{"compound": "a-In-Ga-O (cation ratio In:Ga = 1:5)", "system": "O atom (bonded to 1 In and 2 Ga; 3.96 Å from the defect) at an O vacancy holding two H (charge +2; as one H on metal and a hydroxyl; the missing O was bonded to 1 In and 2 Ga; nearest metals Ga at 1.8 Å, Ga at 1.9 Å, In at 2.3 Å, Ga at 3.1 Å and Ga at 3.3 Å)", "method": "r2SCAN meta-GGA", "remark": "not checked against measurements; a learned potential made the glass; without the cell's charged background, about 0.2 eV higher per unit of positive charge; with the core hole its sign may differ", "O 1s binding energy shift in the initial-state approximation, relative to the O mean in the pristine film [eV]": -0.21, "ΔEB(O 1s, initial state) with respect to the same site in the defect-free cell [eV]": 0.15}
{"compound": "the aqueous cleavage of the Sc-N bond of Sc(OH)F(H2O)-NHSc(OH)2(H2O) (a cluster model of ScN) by water", "system": "3 further explicit waters, in pure water, hydrolysis", "method": "ωB97M-V/C-PCM//B3LYP-D4", "remark": "this method missed its lab check; includes the metal's uptake of water; the metal may hold too few waters; forms with a further bridge, which can be much lower, were left out", "relative Gibbs energy of the pre-reactive complex (25 °C, separated reactants as zero) [kJ/mol]": -101.3, "G_rel(TS) referenced to separated reactants, Sc-N bond cleavage plus H transfer, 25 °C [kJ/mol]": -33.7, "product-complex free energy at 25 °C, referenced to the free reactants [kJ/mol]": -164.3}
{"compound": "a-Ga-Zn-O (cation ratio Ga:Zn = 1:1)", "system": "O atom (bonded to 1 Ga and 3 Zn at 1.82 to 2.11 Å), no defects, quench #5", "method": "LAK on r2SCAN geometries", "remark": "such values missed their lab check; a learned potential made the glass", "¹⁷O C_Q [MHz]": -2.48}
{"compound": "the reaction Si3H8* → SiH3SiHSiH3* + H* on Ru/Si-terminated CsCl-type RuSi(110) precovered with 2.1 tmm per nm²", "system": "0.97 nm² cell, tmm: trimethylenemethane", "method": "harmonic transition-state theory on r2SCAN+rVV10//rev-vdW-DF2", "remark": "the same calculation in rev-vdW-DF2 missed its lab check on clean surfaces' barriers; the surface itself rearranges; a bond is so stretched that an adsorbate may be little more than its pieces; the layer rearranges into a higher form than its reference, and a lower one may exist; the barrier may be far too high, as the path may not begin at the reactant's lowest pose", "log10 of the backward rate constant in site⁻¹ s⁻¹ at 300 °C and unit coverages": 5.5}
{"compound": "In2O3 (cubic, Ia-3) with a substitutional Tl content of 4.8×10²⁰/cm³ (1.56% of In lattice sites)", "system": "neutral dopants periodically arranged on sites of symmetry 2 with 6-fold oxygen coordination, undoped lattice constants from r2SCAN, SOC omitted", "method": "TASK on r2SCAN geometries", "remark": "the same calculation in HSE06 missed its lab check; another form is close in energy, and other methods may prefer it; other states lie between the host-like edges", "theoretical doping-induced band gap change between the host-like band edges [eV]": -0.070}
{"compound": "α-cristobalite SiO2(101) at a single-silanol coverage of 4.9 groups/nm²", "system": "etch step (*NH)SiF2(CH3) + HF(g) + NH3(g) → *NH2 + NH3(g) + SiF3(CH3)(g) (HF breaking the last Si-N back bond, with NH3 as the proton's relay), 1.63 nm² surface cell", "method": "HSE06-D3(BJ)//r2SCAN+rVV10 with a CCSD(T) cluster correction", "remark": "not checked against measurements; a better way to the gas may need less", "desorption energy E_des of both gas-phase products [eV]": 0.77}
{"compound": "Al2O3/Al0.25Ga0.75N(0001) with N_O near the interface", "system": "a-Al2O3/Al0.25Ga0.75N(000-1) N-face, interface 2, 2.9 Å into the a-Al2O3, site bonded to 3 Al", "method": "HSE06 hybrid DFT", "remark": "one site in one model; a metastable level; not converged with the cell's size; its depth differs with its charge; this method missed its lab check; includes rebonding", "vertical transition level relative to the valence band maximum of Al0.25Ga0.75N, q = +2 → +1 [eV]": 3.46, "Franck-Condon shift in the final state of the +2 → +1 charge transition [eV]": 1.69, "vertical transition level relative to the valence band maximum of Al0.25Ga0.75N, q = +1 → +2 [eV]": -0.15, "Franck-Condon shift in the final state of the +1 → +2 charge transition [eV]": 1.92, "offset ΔQ of the potential energy minima in the configuration coordinate diagram, +2/+1 [amu^½ Å]": 7.6}
{"compound": "clean (110) surface of molybdenum", "system": "Ge atom (bonded to 4 Mo of the surface) of reacted GeCl4 (split into Ge (on Mo) and 4 × Cl (on Mo)), surface coverage 0.89 nm⁻²", "method": "r2SCAN+rVV10", "remark": "other products may be lower", "closest Ge–Mo contact distance to the surface [angstrom]": 2.49, "longest Ge–Mo bond length to the surface [angstrom]": 2.84, "z coordinate relative to the highest non-hydrogen atom of the slab without adsorbate [angstrom]": 1.9}
{"compound": "bare NiAl(110) surface", "system": "Cl atom (bonded to W, and to Al of the surface; Cl-W 2.73 Å, Cl-surface Al 2.26 Å; one of 2 alike) of intact adsorbed WCl6, surface coverage 1.08 nm⁻²", "method": "r2SCAN on r2SCAN+rVV10 geometries", "remark": "partly dissociated, with a bond stretched by over 18%; may be in another magnetic state; at best metastable, as a reacted form is lower", "Q_Bader of Cl (ground state) [e]": -0.70, "Bader atomic charge q(Cl) in the core-hole final state, hole charge counted [e]": -0.10, "Bader electron gain ΔN of the adsorbate in response to core ionization (overestimates the transferred charge)": 0.67}
{"compound": "HCOOH(ads) → HCOO(ads) + H(ads) on Ru(10-15) at a PhEt precoverage of 1.8 nm⁻²", "system": "1.69 nm² cell, PhEt: ethylbenzene", "method": "optB88-vdW//rev-vdW-DF2", "remark": "the same calculation in rev-vdW-DF2 missed its lab check on clean surfaces' barriers; an adsorbed state may be short-lived", "transition-state energy relative to the adsorbed reactant [eV]": 0.58}
{"compound": "wurtzite GaN", "space_group": "P6_3mc", "system": "Ca replacing Ga neighboring Si replacing Ga, charge +1, spin 1/2, about C1 symmetry, nucleus: Ga with 4 N at 1.92 to 1.98 Å, 1.98 Å from the atom with the most spin", "method": "HSE06 hybrid DFT", "remark": "the isotropic part lacks core polarization", "smallest-magnitude principal value of the ⁶⁹Ga hyperfine tensor [MHz]": -78.0, "intermediate-magnitude principal value of the ⁶⁹Ga hyperfine tensor [MHz]": -81.9, "largest-magnitude principal value of the ⁶⁹Ga hyperfine tensor [MHz]": -86.1}
{"compound": "ordered Hf0.5Zr0.5O2", "space_group": "Cmmm", "system": "Se replacing O, site 4j, neighbors 2 × Hf + 1 × Zr, mean distance 2.10 Å", "method": "DD-RSH-CAM", "remark": "a further charge may be stable", "highest stable charge q [e]": 6, "lowest stable charge state [e]": 0.00}